Within r²SCAN, Sc3Zr in Imm2 is found to have an ε$_1$ at 633 nm of 1.4 and an ε″(633 nm) of 24.
Within r²SCAN, Ca$_3$Ir$_2$C in C2/c, monoclinic is found to have an ε$_1$ at 633 nm of 1.8 and an ε″(633 nm) of 9.1.
Ag$_2$Au$_2$In in C2/c, monoclinic was studied in r²SCAN, where its ε$_1$ at 633 nm equals -19 and its ε″(633 nm) equals 8.5.
La$_3$Pt$_2$Ga$_3$ in P$\bar{6}$2m, hexagonal was studied in r²SCAN, where its ε$_1$ at 633 nm equals -11 and its ε″(633 nm) equals 16.
SrCu$_2$Si in Cmcm, orthorhombic was studied in r²SCAN, where its ε$_1$ at 633 nm equals -3.6 and its ε″(633 nm) equals 12.
Within r²SCAN, YAu$_3$Zn$_9$ in C2/m, monoclinic is found to have an ε$_1$ at 633 nm of -13 and an ε″(633 nm) of 13.
Within r²SCAN, Ba2PdCu3 in Fmmm is found to have an ε$_1$ at 633 nm of 0.89 and an ε″(633 nm) of 12.
Within r²SCAN, Sr$_2$MgSbO$_6$ in Fm$\bar{3}$m, cubic is found to have an ε$_1$ at 633 nm of 1.3 and an ε″(633 nm) of 0.29.
Within r²SCAN, Ti$_4$NbPt$_5$ in P4/mmm, tetragonal is found to have an ε$_1$ at 633 nm of -7.4 and an ε″(633 nm) of 26.
TaPd2Pt5 in I4/mmm was studied in r²SCAN, where its ε$_1$ at 633 nm equals -9.1 and its ε″(633 nm) equals 27.
BaPtIn$_3$ in I4mm, tetragonal was studied in r²SCAN, where its ε$_1$ at 633 nm equals -11 and its ε″(633 nm) equals 13.
Y$_2$Au$_3$Zn$_4$Al in P$\bar{4}$m2, tetragonal was studied in r²SCAN, where its ε$_1$ at 633 nm equals -9.7 and its ε″(633 nm) equals 9.2.
Within r²SCAN, CaAg$_4$Ge$_2$ in Cmmm, orthorhombic is found to have an ε$_1$ at 633 nm of -6.3 and an ε″(633 nm) of 11.
Sr$_3$ZnO in Pm$\bar{3}$m, cubic was studied in r²SCAN+rVV10, where its ε$_1$ at 633 nm equals 1.2 and its ε″(633 nm) equals 7.1.
Zr$_2$Pd$_9$Ag in P4/mmm, tetragonal was studied in r²SCAN, where its ε$_1$ at 633 nm equals 20 and its ε″(633 nm) equals 38.
NiPdTe$_6$ in R$\bar{3}$, rhombohedral was studied in r²SCAN+rVV10, where its ε$_1$ at 633 nm equals -16 and its ε″(633 nm) equals 28.
Within r²SCAN, NbMnRhGa in F$\bar{4}$3m, cubic is found to have an ε$_1$ at 633 nm of 12 and an ε″(633 nm) of 30.
Within r²SCAN, Pt$_2$NiIn in I4/mmm, tetragonal is found to have an ε$_1$ at 633 nm of -2.8 and an ε″(633 nm) of 23.
Ag2Zn3Al in C2/m was studied in r²SCAN, where its ε$_1$ at 633 nm equals -25 and its ε″(633 nm) equals 22.
La$_3$CeNd$_2$N$_6$ in C2/m, monoclinic was studied in r²SCAN, where its ε$_1$ at 633 nm equals 6.8 and its ε″(633 nm) equals 4.1.
ScZrTe$_3$ in C2/m, monoclinic was studied in r²SCAN+rVV10, where its ε$_1$ at 633 nm equals 9.2 and its ε″(633 nm) equals 12.
Within r²SCAN, Ti$_2$Co$_2$Ir$_2$ZnIn in P$\bar{4}$m2, tetragonal is found to have an ε$_1$ at 633 nm of 19 and an ε″(633 nm) of 21.
Ni$_7$Ir$_3$Si$_4$ in C2/m, monoclinic was studied in r²SCAN, where its ε$_1$ at 633 nm equals -1.0 and its ε″(633 nm) equals 24.
Within r²SCAN+U, Ba$_4$Bi$_3$FeO$_{12}$ in Im$\bar{3}$m, cubic is found to have an ε$_1$ at 633 nm of 4.8 and an ε″(633 nm) of 3.2.